Calculated properties

| formula | space group | system | theory | remark | result |
|---|---|---|---|---|---|
| molybdenum | - | - | HISS | - | electronic DOS in a window of about ±0.4 eV centered on the Fermi energy 0.418 states/eV per atom |
| LuRhSn | P31m, trigonal | neutral Rh antisite on the Sn site, 27 atoms per supercell | r2SCAN | - | electronic DOS in a window of about ±0.4 eV centered on the Fermi energy 0.534 states/eV per atom |
| Fe2CoAl | Pmmm, orthorhombic | Si replacing Al, on 1 of 8 sublattice sites | r2SCAN | - | electronic DOS in a window of about ±0.4 eV centered on the Fermi energy 0.653 states/eV per atom; DOS spin polarization near EF -31.40 %; total spin moment ms of the cell 45.94 Bohr magnetons; largest local magnetic moment (spin contribution) 2.744 Bohr magnetons |
| In2GaP2As | P-3m1, trigonal | neutral missing In atom, 24 atoms per supercell | HISS | - | electronic DOS in a window of about ±0.4 eV centered on the Fermi energy 0.350 states/eV per atom |
| Rh3NiZn4 | P4/mmm | Au substituting for Rh (8-fold site), 1 in 12 | BLYP | doubtful | electronic DOS in a window of about ±0.4 eV centered on the Fermi energy 0.511 states/eV per atom |
| NbRhCo4 | F-43m | Zn substituting for Co, 1 in 16 | LDA | - | electronic DOS in a window of about ±0.4 eV centered on the Fermi energy 1.416 states/eV per atom; DOS spin polarization near EF -45.14 %; total spin moment ms of the cell 18.64 Bohr magnetons; largest local magnetic moment (spin contribution) 1.237 Bohr magnetons |
| Y6GaSn2 | P-62m, hexagonal | neutral missing Sn atom, 27 atoms per supercell | r2SCAN | - | electronic DOS in a window of about ±0.4 eV centered on the Fermi energy 1.239 states/eV per atom |
| Ti4MoC5 | R-3m, rhombohedral | Si replacing C (site 1 of 3), on 1 of 20 sublattice sites | r2SCAN | - | electronic DOS in a window of about ±0.4 eV centered on the Fermi energy 0.265 states/eV per atom |